crystal & symmetry & functional & remark & result & measured \\
\hline
hexagonal Zr₆CrTe₂ & No. 189 & DFT (r2SCAN) & - & resistivity–mean free path product along the worst axis 61.0 ×10⁻¹⁶ Ω m² & - \\
Ca2Ir3O8 & C2/m & DFT (r2SCAN) & - & maximum sphere-projected spin moment 0.41 μB & - \\
tetragonal Eu₄AsSe₃ & No. 139 & r2SCAN+rVV10 & - & ωp 1.37 eV; r.m.s. Fermi speed 1.33 ×10⁵ m/s; product of resistivity and mean free path 36.8 ×10⁻¹⁶ Ω m²; smallest intraband plasma frequency 1.17 eV; maximum plasma energy ħω_p 1.46 eV; resistivity scaling figure of merit ρλ for the best axis 32.5 ×10⁻¹⁶ Ω m² & - \\
monoclinic CeAcBeN₃ & No. 11 & DFT (r2SCAN) & - & hole effective mass at 3° from the a axis 0.74 m₀; effective mass of holes in the plane normal to that direction 1.7 m₀ & - \\
tetragonal Sr₂LaAl₂O₇ & No. 139 & DFT (r2SCAN) & - & ωp 1.37 eV; r.m.s. Fermi speed 1.38 ×10⁵ m/s; product of resistivity and mean free path 40.3 ×10⁻¹⁶ Ω m²; smallest intraband plasma frequency 0.97 eV; maximum plasma energy ħω_p 1.53 eV; resistivity scaling figure of merit ρλ for the best axis 31.6 ×10⁻¹⁶ Ω m² & - \\
tetragonal K₂HgSnSe₄ & No. 121 & r2SCAN+rVV10 & - & electron effective mass mn* (density of states) 0.84 m₀; effective density of states at the conduction band edge at 300 K 1.9e+19 cm^-3; ΔE to next CB 1.06 eV; hole mass 1.2 m₀; density of states effective mass of holes 3.1 m₀; effective DOS Nv (T = 300 K) 1.4e+20 cm^-3 & - \\
monoclinic Mg₇Rh₃ & No. 12 & DFT (r2SCAN) & metallic, and in good metals electrons carry most of the heat & Pugh ratio (K/G) 2.32; longitudinal elastic wave velocity (vl) 5.02 km s⁻¹; transverse acoustic velocity 2.63 km s⁻¹; Debye velocity 2.94 km s⁻¹; θ_Debye 340 K; κL,min 0.86 W/mK & - \\
monoclinic neodymium oxytungstate (Nd₂WO₆) & No. 15 & DFT (r2SCAN) & - & enthalpy of formation -3.2 eV atom⁻¹ & formation enthalpy = -2831 kJ/mol \\
monoclinic IrP₃O₉ & No. 9 & DFT (r2SCAN) & - & cohesive energy with SOC 5.17 eV atom⁻¹ & - \\
rhombohedral Y₃In₃HfTe₈ & No. 166 & r2SCAN+rVV10 & - & elastic stiffness constant C11 60.4 GPa; elastic stiffness constant C12 12.8 GPa; elastic stiffness constant C13 14.9 GPa; elastic stiffness constant C33 45.4 GPa; elastic stiffness constant C44 26.4 GPa; elastic stiffness constant C14 -10.2 GPa & - \\
SrAs & P-62m & r2SCAN+rVV10 & - & average QTAIM atomic volume of Sr 21.0 Å³; average QTAIM atomic volume of As 40.1 Å³ & - \\
tetragonal La₂Ir₃AuSb₄ & No. 115 & DFT (r2SCAN) & - & V/N 23 Å^3/atom & - \\
tetragonal Hf₄TiCu & No. 123 & DFT (r2SCAN) & - & mean atoms-in-molecules (AIM) charge on Hf 0.26 e; mean atoms-in-molecules (AIM) charge on Ti 0.19 e; mean atoms-in-molecules (AIM) charge on Cu -1.23 e & - \\
monoclinic La₆RhSe₅ & No. 12 & r2SCAN+rVV10 & - & enthalpy of formation -2.0 eV atom⁻¹ & - \\
tetragonal ordered In₀.₅Al₀.₅Sb & No. 122 & r2SCAN+rVV10 & - & electron occupation of the 5p subshell per antimony atom 3.6; normalized first moment of the occupied Sb 5p projected density of states about the VBM -2.54 eV & - \\
trigonal Ba₃BiSc₂O₉ & No. 164 & DFT (r2SCAN) & - & enthalpy of formation -2.8 eV atom⁻¹ & - \\